Within BEEF-vdW, ordered KTa$_{0.5}$Nb$_{0.5}$O$_{3}$ (Fm$\bar{3}$m, cubic) is found to have a calculated smallest direct gap of 1.826 eV.

Within HSE, aluminium arsenate (C222$_{1}$, orthorhombic) (biaxial ε$_{∥}$ = -2%, (001) plane) is found to have a calculated smallest direct gap of 6.233 eV and a hole mass (harmonic mean over directions) of 2.676 m_e.

Within HSE, In$_{2}$PdBr$_{4}$Cl$_{2}$ (I4/mmm, tetragonal) (-1.5% [001] uniaxial strain) is found to have a calculated smallest direct gap of 1.012 eV.

Within B3PW91, hexagonal lanthanum oxysulphide (biaxial ε$_{∥}$ = +3%, (0001) plane) is found to have a calculated smallest direct gap of 5.078 eV.

Ga$_{2}$CdGeAs$_{4}$ (I$\bar{4}$2m, tetragonal) (fixed CdGa$_{2}$SnAs$_{4}$ cell) was studied in HSE, where its calculated smallest direct gap equals 0.382 eV.

Within HSE, AlZn$_{2}$LiO$_{4}$ (I$\bar{4}$2m, tetragonal) is found to have a calculated smallest direct gap of 4.304 eV.

Within vdW-DF-C09, AlLaBaO$_{4}$ (Imma, orthorhombic) is found to have a calculated smallest direct gap of 2.007 eV.

Within HSE06+D3, C2H12F6N6Ti (C2/m) (+2.4% biaxial strain in the (001) plane, other dimensions held) is found to have a calculated smallest direct gap of 4.770 eV, an energy relative to the unstrained cell of 1.850 meV/atom and a mean in-plane stress, positive in tension of 1.702 GPa.